bare TiN(100), full inhibitor layer of (dimethylamino)dimethyl(3,3,3-trifluoropropyl)silane (bound by SiMe2(C2H4CF3)(NMe2) → SiC7H15NF3* + ½ H2), 1.78 nm² cell, 1.7 molecules per nm² by r²SCAN+rVV10 (remark: this layer may not form) → Φ 3.07 eV